In the lab, Mg3N2 (Ia-3) shows a formation enthalpy of -461.2 kJ/mol (298 K). At the HSE06+D3 level, Mg3N2 (Ia-3) shows a formation energy of -0.92 eV/atom.
At the DFT (r2SCAN) level, Cu2SnTeS2 (Imm2) shows a formation energy of -0.31 eV/atom.
According to r²SCAN+rVV10, In6Se3S2 (#11) has a formation energy of -0.49 eV/atom.
According to hybrid DFT (HSE06), Rb2Mg2S3 (#12) has a formation energy of -1.45 eV/atom.
At the revTPSS level, Ta2NiRh5 (#55) shows a formation energy of -0.57 eV/atom.
As measured, Pd2Si (P-62m) has a formation enthalpy of -240 kJ/mol (298 K). At the DFT (r2SCAN) level, Pd2Si (P-62m) shows a formation energy of -0.68 eV/atom.
When Ni3Sn (LT, P63/mmc) is measured, the formation enthalpy is -93.8 kJ/mol (298 K). At the DFT (r2SCAN) level, Ni3Sn (#59) shows a formation energy of -0.12 eV/atom.
According to DFT (r2SCAN), La2Ni4ZnSi3 (#99) has a formation energy of -0.65 eV/atom.